Compound & Symmetry & Method & ε$_∞$ (scissor-corrected to the HSE06 gap) & Static relative permittivity ε$_r$ with the bandgap opened to match HSE06 \\
\hline
SrPo & Fm-3m & PBEsol, with the gap widened to HSE06's & 6.2 & 12.5 \\